{"compound": "LaSeCl(100)", "space_group": "Pnma", "system": "thickness t = 7.5 Å", "method": "DFT-HSE06", "mean NN distance [angstrom]": 2.947, "distance between the top and bottom atomic planes of the slab [angstrom]": 6.524, "shortest interatomic distance [angstrom]": 2.881}
{"compound": "ZnGaAsS(112̄0)", "space_group": "R3m", "system": "thickness t = 5.9 Å", "method": "DFT-HSE06", "mean NN distance [angstrom]": 2.342, "distance between the top and bottom atomic planes of the slab [angstrom]": 4.517, "shortest interatomic distance [angstrom]": 2.270}
{"compound": "CaHfIr(100)", "space_group": "P4/nmm", "system": "thickness t = 11.2 Å", "method": "DFT-r2SCAN", "mean NN distance [angstrom]": 2.753, "distance between the top and bottom atomic planes of the slab [angstrom]": 8.993, "shortest interatomic distance [angstrom]": 2.490}
{"compound": "HfFeGe(100)", "space_group": "I4/mmm", "system": "thickness t = 7.5 Å", "method": "DFT-PBEsol", "mean NN distance [angstrom]": 2.518, "distance between the top and bottom atomic planes of the slab [angstrom]": 6.134, "shortest interatomic distance [angstrom]": 2.428}
{"compound": "LiAuS₂(110)", "space_group": "C2/m", "system": "thickness t = 12.6 Å", "method": "DFT-HSE06", "mean NN distance [angstrom]": 2.281, "distance between the top and bottom atomic planes of the slab [angstrom]": 12.03, "shortest interatomic distance [angstrom]": 2.158}
{"compound": "Cu₂AsSe₂S(010)", "space_group": "Cmc2₁", "system": "thickness t = 3.7 Å", "method": "DFT-r2SCAN", "mean NN distance [angstrom]": 2.249, "distance between the top and bottom atomic planes of the slab [angstrom]": 1.495, "shortest interatomic distance [angstrom]": 2.193}
{"compound": "AuCu3-type YSn₃(111)", "space_group": "Pm3̄m", "system": "thickness t = 5.4 Å", "method": "DFT-r2SCAN", "mean NN distance [angstrom]": 3.198, "distance between the top and bottom atomic planes of the slab [angstrom]": 2.815, "shortest interatomic distance [angstrom]": 3.168}
{"compound": "HgZn₂SSe₂(100)", "space_group": "I4̄m2", "system": "thickness t = 8.0 Å", "method": "DFT-HSE06", "mean NN distance [angstrom]": 2.403, "distance between the top and bottom atomic planes of the slab [angstrom]": 6.641, "shortest interatomic distance [angstrom]": 2.286}
{"compound": "Ir₂In₅", "system": "(001)-oriented film, ca. 11 Å thick, outermost indium exchanged for zinc", "method": "DFT-PBEsol", "mean NN distance [angstrom]": 2.620, "vertical distance between the top and bottom atoms [angstrom]": 10.22, "substituent–host NN distance in the slab [angstrom]": 2.642}
{"compound": "AgCu₄Al₂(100)", "space_group": "I4/mmm", "system": "thickness t = 6.0 Å", "method": "DFT-r2SCAN", "remark": "doubtful: the cells may differ in a second way, such as a distortion that only some of them made, so their differences needn't come from the stated change", "mean NN distance [angstrom]": 2.478, "distance between the top and bottom atomic planes of the slab [angstrom]": 4.821, "shortest interatomic distance [angstrom]": 2.418}
{"compound": "Ru₄CuAl₅", "system": "(110)-oriented film, ~9 Å slab cut parallel to {310} of the cubic parent structure, with Pt occupying the outermost Ru sites", "method": "DFT-PBEsol", "mean NN distance [angstrom]": 2.504, "vertical distance between the top and bottom atoms [angstrom]": 8.180, "substituent–host NN distance in the slab [angstrom]": 2.510}
{"compound": "CrRh₃(100)", "space_group": "I4/mmm", "system": "thickness t = 3.7 Å", "method": "DFT-PBEsol", "mean NN distance [angstrom]": 2.405, "distance between the top and bottom atomic planes of the slab [angstrom]": 2.198, "shortest interatomic distance [angstrom]": 2.374}
{"compound": "Ba₅CaMg₄(101)", "space_group": "P4/mmm", "system": "thickness t = 16.7 Å", "method": "DFT-r2SCAN", "mean NN distance [angstrom]": 3.721, "distance between the top and bottom atomic planes of the slab [angstrom]": 16.12, "shortest interatomic distance [angstrom]": 3.277}
{"compound": "Ga₅PSb₄(100)", "space_group": "Imm2", "system": "thickness t = 8.5 Å", "method": "DFT-r2SCAN", "mean NN distance [angstrom]": 2.523, "distance between the top and bottom atomic planes of the slab [angstrom]": 7.113, "shortest interatomic distance [angstrom]": 2.322}
{"compound": "Mo₄Rh₅Zn(110)", "space_group": "P4/mmm", "system": "thickness t = 7.7 Å", "method": "DFT-r2SCAN", "mean NN distance [angstrom]": 2.585, "distance between the top and bottom atomic planes of the slab [angstrom]": 6.392, "shortest interatomic distance [angstrom]": 2.541}
{"compound": "InGaBi₂(110)", "space_group": "I4̄2d", "system": "thickness t = 9.2 Å", "method": "DFT-r2SCAN", "mean NN distance [angstrom]": 2.788, "distance between the top and bottom atomic planes of the slab [angstrom]": 7.779, "shortest interatomic distance [angstrom]": 2.728}